First-principles data

formula, symmetry, case, functional, remark, result
monoclinic InAg2Au3, P2/m, -, optB88-vdW, -, calculated E_g 0.00 eV
Na2PtI6, R-3, "sheet, 1 layer", HSE06+D3(BJ), -, calculated E_g 2.26 eV
rhombohedral barium bismuthate, R-3, "Ag_{Bi} (site 2 of 2), 1 in 6", vdW-DF-cx, -, calculated maximum bandgap in the neighbourhood of the Fermi energy 0.595 eV; calculated energy separation between the highest filled and lowest empty states 0.000 eV
orthorhombic AuIrCa, Imma, -, vdW-DF-cx, -, N(E) within ~0.4 eV of E_F 0.643 states/eV per atom
tetragonal La2Mg3Sr, P4/mmm, "(101) slab, 15.1 Å film", DFT-r2SCAN, -, work function 2.89 eV
orthorhombic Sr4Ba3O7, Immm, "Pb_{Sr} (site 2 of 2), 1 in 8", DFT-r2SCAN, -, ΔE_sub 3.51 eV
hexagonal ZrHfSbAs, P-6m2, "neutral V_{Hf}, 32-atom cell", r2SCAN+rVV10, -, N(E) within ~0.4 eV of E_F 0.413 states/eV per atom
tetragonal In3AuMg12, P4/mmm, "neutral V_{In} (site 2 of 2), 32-atom cell", OFR2, -, N(E) within ~0.4 eV of E_F 0.421 states/eV per atom
monoclinic AlGa2As2Sb, Pm, "neutral V_{As} (site 4 of 4), 24-atom cell", PBEsol+D3, doubtful, total spin moment per cell 0.027 Bohr magnetons; maximum atom-resolved spin moment 0.002 Bohr magnetons
VLuO3 perovskite, -, "(100) slab, 5.5 Å film", HSEsol, doubtful: the result may have an error that comes from the set-up or the analysis, maximum atom-resolved spin moment 1.550 Bohr magnetons
Pt3TeS4Se, -, "I_{S} (site 1 of 2) in a sheet, 1 in 16", DFT (LDA), -, calculated maximum bandgap in the neighbourhood of the Fermi energy 1.134 eV; calculated energy separation between the highest filled and lowest empty states 0.000 eV
tetragonal vanadium monoxide, P4/nmm, -, DFT-r2SCAN, -, N(E) within ~0.4 eV of E_F 0.675 states/eV per atom
orthorhombic PtCaSb, Pnma, "Bi_{Sb}, 1 in 8", DFT-r2SCAN, -, N(E) within ~0.4 eV of E_F 0.368 states/eV per atom
Hf2Zr4CN5, Pmmm, "neutral C-on-N antisite (site 2 of 3), 48-atom cell", DFT-PBEsol, -, N(E) within ~0.4 eV of E_F 0.297 states/eV per atom
tetragonal In5Ir, I4/mcm, "(100) slab, 3.5 Å film", DFT-r2SCAN, -, surface energy σ 0.72 J/m²
Sn3Si2, Imma, -, DFT-PBEsol, -, "N(E) within ~0.4 eV of E_F 0.134 states/eV per atom; G_Hill 29.70 GPa; VRH Young's modulus 75.61 GPa; Poisson's ratio (Hill) 0.273; hardness (Vickers, empirical estimate) 4.485 GPa; isotropic aggregate V_P 4.426 km s⁻¹"